DFT results

Nb2Mo2O11 (P-1); r²SCAN+U with the gap of HSE06, with independent particles; 248 nm k value of the film: 0.96; index of refraction of the film at 248 nm: 2.91
GaBaLiP2 (I-4m2); r²SCAN with the gap of HSE06, with independent particles; 248 nm k value of the film: 2.22; index of refraction of the film at 248 nm: 2.68